Calculated properties

1. a-Zn0.5W0.2Ge0.15Mg0.15O1.55: r2SCAN+rVV10 (remark: a learned potential made the glass) mass density 5.621 g/cm^3, E-modulus 75.7 GPa, average cation CN 4.69, average bond distance 1.941 Å, per-atom formation energy -2.01 eV per atom